Compound; Symmetry; System; Theory; Remark; Result
CdSnBiSb; Cm; -; BLYP; -; density of states within about 0.4 eV of the Fermi energy 0.309 states/eV per atom
Th4SiGe3Se4; C2/m; -; HISS; -; density of states within about 0.4 eV of the Fermi energy 0.123 states/eV per atom
VWC2; P31m; at the lattice parameters of WTiC2; r²SCAN+SOC; -; density of states within about 0.4 eV of the Fermi energy 0.364 states/eV per atom
Al2CoTi2; P-1; -; v2-sregTM; -; density of states within about 0.4 eV of the Fermi energy 0.902 states/eV per atom
Cr4VZr; F-43m; -; PBEsol; -; "density of states within about 0.4 eV of the Fermi energy 0.890 states/eV per atom; Voigt–Reuss–Hill shear modulus 70.95 GPa; VRH-averaged elastic modulus E 192.0 GPa; max. Γ phonon freq. (computed cell) 412.0 cm-1; mixing energy relative to ZrCr2 and VCr2 in the Fd-3m structure 22.01 meV atom⁻¹; VRH Poisson's ratio 0.353"
Ir5PdMo2; Amm2; -; PBEsol; -; "density of states within about 0.4 eV of the Fermi energy 0.735 states/eV per atom; Voigt–Reuss–Hill shear modulus 172.7 GPa; VRH-averaged elastic modulus E 444.6 GPa; max. Γ phonon freq. (computed cell) 227.9 cm-1; mixing energy relative to MoIr3 and MoPd3 in the P63/mmc structure 41.50 meV atom⁻¹; VRH Poisson's ratio 0.288"
Sn3Rh4Nb4Sb; P-43m; -; TM; -; density of states within about 0.4 eV of the Fermi energy 0.879 states/eV per atom
Ag2Pd3Ni5; C2; -; PBEsol+SOC; -; "density of states within about 0.4 eV of the Fermi energy 1.472 states/eV per atom; maximum site-projected spin moment 0.713 Bohr magnetons; maximum absolute site-resolved orbital moment m_orb 0.073 Bohr magnetons"
PtW; P-1; -; r²SCAN-L; -; density of states within about 0.4 eV of the Fermi energy 0.573 states/eV per atom
Sr2NiZnN; P4/mmm; -; MS-B86bl; -; density of states within about 0.4 eV of the Fermi energy 0.714 states/eV per atom
Mg4Pt3AuAlGa; P1; -; optB88-vdW; -; density of states within about 0.4 eV of the Fermi energy 0.316 states/eV per atom
Ga4Ta4ScHf3; I4mm; -; PBEsol; -; "density of states within about 0.4 eV of the Fermi energy 0.763 states/eV per atom; max. Γ phonon freq. (computed cell) 237.8 cm-1; mixing energy relative to ScTaGa and HfTaGa in the P4/nmm structure 12.96 meV atom⁻¹"
Pd4Ge; P2/m; -; rev-vdW-DF2; -; density of states within about 0.4 eV of the Fermi energy 0.512 states/eV per atom
Ag3Cd2BiO6; C2/m; -1% biaxial strain in the (010) plane; AM05; -; density of states within about 0.4 eV of the Fermi energy 0.234 states/eV per atom
Cu5NiSn2; I4/mmm; -; MS2; -; density of states within about 0.4 eV of the Fermi energy 0.365 states/eV per atom
ZrTi2O; Imma; -; r2SCAN; doubtful: the cells may differ in a second way, such as a distortion that only some of them made, so their differences needn't come from the stated change; "density of states within about 0.4 eV of the Fermi energy 0.559 states/eV per atom; max. Γ phonon freq. (computed cell) 554.9 cm-1; mixing energy relative to Zr3O and Ti3O in the R-3c structure -35.30 meV atom⁻¹"
Al6Pt3NbTa2; Cmmm; -; HISS; -; density of states within about 0.4 eV of the Fermi energy 0.347 states/eV per atom
BiInCd2; P4/mmm; -; optB88-vdW; -; density of states within about 0.4 eV of the Fermi energy 0.474 states/eV per atom
PtPdV4; P2/m; -; vdW-DF2; -; density of states within about 0.4 eV of the Fermi energy 1.177 states/eV per atom
beta-Nb2N; -; -; LDA; -; density of states within about 0.4 eV of the Fermi energy 0.425 states/eV per atom
Al4YIn; P-3m1; -; HSE06; -; density of states within about 0.4 eV of the Fermi energy 0.433 states/eV per atom
Cr2FePd2; Cmcm; -; PBEsol+SOC; -; "density of states within about 0.4 eV of the Fermi energy 1.005 states/eV per atom; maximum site-projected spin moment 2.443 Bohr magnetons; maximum absolute site-resolved orbital moment m_orb 0.054 Bohr magnetons"
Al2IrRu2Mo; I4mm; -; PBEsol; -; "density of states within about 0.4 eV of the Fermi energy 0.475 states/eV per atom; Voigt–Reuss–Hill shear modulus 134.5 GPa; VRH-averaged elastic modulus E 343.7 GPa; max. Γ phonon freq. (computed cell) 394.4 cm-1; VRH Poisson's ratio 0.278; longitudinal wave speed cL in a polycrystal 6.283 km/s"
CoYSi; P4/nmm; -; LDA; -; "density of states within about 0.4 eV of the Fermi energy 0.891 states/eV per atom; maximum site-projected spin moment 0.000 Bohr magnetons"